Hf6In2N [P-3m1] / r²SCAN / states at Fermi level with spin-orbit coupling 0.64 per eV per atom
Y3Ni4Zn4 [Immm] / r²SCAN / absorption of a small sphere in water (400 to 700 nm) 17 μm²/μm³ / absorption of a small sphere in water (700 to 1350 nm) 4.2 μm²/μm³
NaMnP [P4/nmm] / r²SCAN / bulk over shear modulus 1.36 / longitudinal sound speed 5.29 km/s / transverse sound speed 3.22 km/s / mean sound speed 3.56 km/s / Debye temperature 399 K / minimum lattice thermal conductivity 0.93 W/(m K)
Ti3Zn2N [P4_132] / r²SCAN / nearest neighbours (Ti–N) 2.13 Å / nearest neighbours (Zn–Zn) 2.51 Å
Ni2Pd [I4/mmm] / r²SCAN (remark: metallic, and in good metals electrons carry most of the heat) / electronic thermal conductivity by Wiedemann Franz at 300 K (PBEsol) 260 W/(m K) / bulk over shear modulus 2.48 / longitudinal sound speed 5.50 km/s / transverse sound speed 2.82 km/s / mean sound speed 3.15 km/s / Debye temperature 409 K / minimum lattice thermal conductivity 1.2 W/(m K)
La2MgIn9 [P4/mmm] / r²SCAN / colour CIELAB (L*) 90 / colour CIELAB (a*) 1 / colour CIELAB (b*) 2 / colour CIELAB (C*) 2
Ca2LaAg3 [Cmmm] / r²SCAN / absorption of a small sphere in water (400 to 700 nm) 36 μm²/μm³ / absorption of a small sphere in water (700 to 1350 nm) 7.9 μm²/μm³
Pd2AuBi2 [P4/mbm] / r²SCAN / states at Fermi level with spin-orbit coupling 0.43 per eV per atom
Y6Pd2N [P2_1/c] / r²SCAN / mean Bader charge (Y) 1.36 e / mean Bader charge (Pd) -2.82 e / mean Bader charge (N) -2.07 e
Ti5Nb2Rh [Fmm2] / r²SCAN / absorption of a small sphere in water (400 to 700 nm) 13 μm²/μm³ / absorption of a small sphere in water (700 to 1350 nm) 4.2 μm²/μm³
C12H16BN6NaS3 [P-1] / r²SCAN+rVV10 / energy of formation -0.15 eV per atom
Cu3Si [P6_3/mmc] / r²SCAN / states at the Fermi level per eV per atom of its element (Cu 3d) 0.096 / states at the Fermi level per eV per atom of its element (Si 3p) 0.42
LaScCu2 [R-3m] / r²SCAN / resistivity times mean free path along worst axis 26.5 ×10⁻¹⁶ Ω m²
Ba5Zn4Al [P4/mmm] / r²SCAN (remark: metallic, and in good metals electrons carry most of the heat) / bulk over shear modulus 1.44 / longitudinal sound speed 3.09 km/s / transverse sound speed 1.85 km/s / mean sound speed 2.05 km/s / Debye temperature 188 K / minimum lattice thermal conductivity 0.36 W/(m K)
C12H8Br2N4Ni [Pnnm] / r²SCAN+rVV10 / hole mass (along c) 0.42 m_e
U2Os2Zn [Immm] / r²SCAN / unscreened plasma energy of free electrons 3.23 eV / least unscreened plasma energy over polarisations 2.87 eV / lowest plasmon 15.22 eV / sunlight absorbed by an opaque piece 41 % / daylight through a 10 nm film 16 % / width of hyperbolic range 0.00 eV
KTlHfCl6 [P-31c] / r²SCAN+rVV10 / energy above hull 62 meV/atom / cohesive energy 4.00 eV/atom / density 3.73 g/cm³ / formation energy with spin-orbit coupling -1.996 eV/atom
Nb3Rh2Pd [P4/mmm] / r²SCAN / field gradient Vzz (Rh) 2.76 ×10²¹ V/m² / field gradient's asymmetry (Rh) 0.00 / field gradient Vzz (Pd) -1.41 ×10²¹ V/m² / field gradient's asymmetry (Pd) 0.00 / quadrupole coupling size (Pd) 22.5 MHz / highest NQR line (Pd) 6.76 MHz
KBiCu2Cl6 [R-3] / r²SCAN+rVV10 shifted to the HSE06 gap / refractive index at long wavelengths 1.92 / electronic permittivity 3.67 / refractive index at 589 nm 2.00 / birefringence at long wavelengths 0.164 / birefringence at 589 nm 0.206 / Abbe number 14
RbPa(BO3)2 [C2/c] / r²SCAN / field gradient Vzz (B) 3.07 ×10²¹ V/m² / field gradient's asymmetry (B) 0.04 / quadrupole coupling size (B) 3.01 MHz / highest NQR line (B) 1.51 MHz
CsNaNpTe3 [P21/m] / r²SCAN+rVV10 / volume 39.3 Å³ per atom
Y(TeO3)Br [Pnma] / r²SCAN / energy above hull 0.0 meV/atom / cohesive energy 4.95 eV/atom / density 4.68 g/cm³ / formation energy with spin-orbit coupling -2.234 eV/atom
Na4InPu3S8 [R-3m] / r²SCAN / net moment 0.94 μB per atom
Ce2Zn5Sn [Cmcm] / r²SCAN / net spin moment (with spin-orbit coupling) 1.98 μB per formula unit
γ-brass Fe2Zn11 / r²SCAN / mean Bader basin volume (Fe) 12.8 Å³ / mean Bader basin volume (Zn) 13.8 Å³
LiAcBe2H8 [P-3] / r²SCAN / elastic constant (C15) -0.8 GPa
NaLiBeF4 [Pnma] / r²SCAN / electron density of states mass 0.70 m_e / effective density of conduction states at 300 K 1.5e+19 per cm³ / distance to the next conduction band 0.86 eV / hole mass 13 m_e / hole density of states mass 17 m_e / effective density of valence states at 300 K 1.8e+21 per cm³
C9H11NO5 [P2_1] / r²SCAN+rVV10 / gap slope with pressure -116 meV/GPa / theoretical gap slope with log volume 1.72 eV / theoretical least direct gap slope with log volume 1.54 eV / hydrostatic bulk modulus 14.8 GPa
LiVO(PO4)·2H2O [Cmce] / r²SCAN+U / nearest neighbours (H–O) 0.97 Å / nearest neighbours (P–O) 1.53 Å / nearest neighbours (V–O) 1.58 Å / nearest neighbours (Li–O) 2.01 Å
Mg5ZrPd6 [Immm] / r²SCAN / states at the Fermi level 0.43 per eV per atom
VAgAl2 [P4/mmm] / r²SCAN / interband ε2 (0.5 eV) 60 / interband ε2 (0.75 eV) 44 / interband ε2 (1 eV) 36 / interband ε2 (1.25 eV) 27 / interband ε2 (1.5 eV) 24 / interband ε2 (2 eV) 21
Ti4Pt5Al [P4/mmm] / r²SCAN / energy of formation -0.92 eV per atom